First-principles data

formula & symmetry & functional & remark & energy of mixing from LiNbO3 and LiTaO3 in the R-3 structure [meV/atom] \\
\hline
Li$_2$NbO$_6$Ta & #146 & r²SCAN & doubtful: it includes the strain energy of another functional's geometry & 0.986 \\